With optB88-vdW on rev-vdW-DF2 geometries, we obtain for an ordered monolayer of the phosphonic acid C11H25O3P (R-PO(OH)2 → RPO3H* + ½ H2, R = undecyl) on bare Co(0001) (4.76 molecules per nm², 1 per cell) (remark: not checked against measurements) a grafting energy per molecule from the vapour onto the ungrafted surface (favourable when negative) of -3.03 eV.
With optB88-vdW on rev-vdW-DF2 geometries, we obtain for an ordered monolayer of the thiol C4H10S (R-SH → RS* + ½ H2, R = butyl) on pristine (111) facet of Ni (4.81 molecules per square nanometre, with 1 in the computational cell) (remark: not checked against measurements) a grafting energy per molecule from the vapour onto the ungrafted surface (favourable when negative) of -2.02 eV.
Calculations on an ordered monolayer of the alcohol C18H38O (R-OH → RO* + H*, R = octadecyl, H* on a surface anion) on clean Cu₂O(111) surface (4.84 molecules per square nanometre, with 3 in the computational cell) with BEEF-vdW on rev-vdW-DF2 geometries (remark: not checked against measurements; a non-stoichiometric surface may be more stable; not every molecule is bonded to the surface; protons moved, so the layer isn't quite the equation's product; includes a rearrangement of the surface) yield a grafting energy per molecule from the vapour onto the ungrafted surface (favourable when negative) of -1.96 eV.
Calculations on an ordered monolayer of the thiol C8H18S (R-SH → RS* + H*, R = octyl, H* on a surface anion) on bare (101) surface of anatase TiO₂ (5.17 molecules per square nanometre, with 2 in the computational cell) with BEEF-vdW on rev-vdW-DF2 geometries (remark: not checked against measurements; protons moved, so the layer isn't quite the equation's product) yield a grafting energy per molecule from the vapour onto the ungrafted surface (favourable when negative) of -0.75 eV.
With optB88-vdW on rev-vdW-DF2 geometries, we obtain for an ordered monolayer of the thiol C6H6S (R-SH → RS* + H*, R = phenyl, H* on a surface anion) on bare α-Al2O3(0001) (5.11 molecules per nm², 2 per cell) (remark: not checked against measurements) a grafting energy per molecule from the vapour onto the ungrafted surface (favourable when negative) of -1.71 eV.
Calculations on an ordered monolayer of the alkyne C10H18 (R-C≡CH → RCC* + ½ H2, R = octyl) on bare Cu(100) (5.26 molecules per nm², 2 per cell) with r2SCAN+rVV10 on rev-vdW-DF2 geometries (remark: not checked against measurements) yield a grafting energy per molecule from the vapour onto the ungrafted surface (favourable when negative) of -1.92 eV and a WF of the uncoated surface of 4.66 eV.
Calculations on an ordered monolayer of the alkyne C8H6 (R-C≡CH → RCC* + ½ H2, R = phenyl) on bare W(110) (3.54 molecules per nm², 1 per cell) with BEEF-vdW on rev-vdW-DF2 geometries (remark: not checked against measurements) yield a grafting energy per molecule from the vapour onto the ungrafted surface (favourable when negative) of -3.60 eV and a WF of the uncoated surface of 5.05 eV.
Calculations on an ordered monolayer of the thiol C6H6S (R-SH → RS* + ½ H2, R = phenyl) on pristine (0001) facet of Ru (3.17 molecules per square nanometre, with 1 in the computational cell) with optB88-vdW on rev-vdW-DF2 geometries (remark: not checked against measurements) yield a grafting energy per molecule from the vapour onto the ungrafted surface (favourable when negative) of -2.56 eV.
With rev-vdW-DF2, we obtain for an ordered monolayer of the silanetriol C11H26O3Si (O-H* + R-Si(OH)3 → O-Si(OH)2R* + H2O, R = undecyl) on α-cristobalite SiO₂(101) surface with 4.9 single silanol groups per nm² (2.45 molecules per square nanometre, with 1 in the computational cell) (remark: not checked against measurements; the silanes aren't cross-linked) a grafting energy per molecule from the vapour onto the ungrafted surface (favourable when negative) of -1.48 eV and a ΔE_rxn per unit area (vs uncoated surface + gas, negative if exothermic) of -3.6 eV/nm².
With optB88-vdW on rev-vdW-DF2 geometries, we obtain for an ordered monolayer of the phosphonic acid C12H27O3P (R-PO(OH)2 → RPO3H* + H*, R = dodecyl, H* on a surface anion) on pristine m-WO₃(001) (1.84 molecules per square nanometre, with 1 in the computational cell) (remark: not checked against measurements; protons moved, so the layer isn't quite the equation's product) a grafting energy per molecule from the vapour onto the ungrafted surface (favourable when negative) of -3.33 eV.
Calculations on an ordered monolayer of the carboxylic acid C19H38O2 (R-COOH → RCOO* + H*, R = octadecyl, H* on a surface anion) on pristine m-HfO₂(-111) (2.29 molecules per square nanometre, with 1 in the computational cell) with r2SCAN+rVV10 on rev-vdW-DF2 geometries (remark: not checked against measurements) yield a grafting energy per molecule from the vapour onto the ungrafted surface (favourable when negative) of -4.24 eV.
Calculations on an ordered monolayer of the sulfonic acid C4H10O3S (R-SO3H → RSO3* + ½ H2, R = butyl) on pristine (110) facet of Mo (4.09 molecules per square nanometre, with 2 in the computational cell) with r2SCAN+rVV10 on rev-vdW-DF2 geometries (remark: not checked against measurements) yield a grafting energy per molecule from the vapour onto the ungrafted surface (favourable when negative) of -3.00 eV and a WF of the uncoated surface of 4.77 eV.
With r2SCAN+rVV10 on rev-vdW-DF2 geometries, we obtain for an ordered monolayer of the phosphonic acid C6H7O3P (R-PO(OH)2 → RPO3H* + ½ H2, R = phenyl) on bare Au(111) (3.92 molecules per nm², 2 per cell) (remark: not checked against measurements; without the herringbone reconstruction) a grafting energy per molecule from the vapour onto the ungrafted surface (favourable when negative) of -0.91 eV and a WF of the uncoated surface of 5.30 eV.
With rev-vdW-DF2, we obtain for an ordered monolayer of the thiol C12H26S (R-SH → RS* + ½ H2, R = dodecyl) on clean TiN(100) surface (4.48 molecules per square nanometre, with 2 in the computational cell) (remark: not checked against measurements) a grafting energy per molecule from the vapour onto the ungrafted surface (favourable when negative) of -2.14 eV, a ΔE_rxn per unit area (vs uncoated surface + gas, negative if exothermic) of -9.6 eV/nm² and a WF of the uncoated surface of 3.19 eV.
Calculations on an ordered monolayer of the carboxylic acid C5H10O2 (R-COOH → RCOO* + ½ H2, R = butyl) on bare Ta(110) (4.35 molecules per nm², 1 per cell) with r2SCAN+rVV10 on rev-vdW-DF2 geometries (remark: not checked against measurements; a carboxylate has bent over, and binds through its carbon too) yield a grafting energy per molecule from the vapour onto the ungrafted surface (favourable when negative) of -3.98 eV.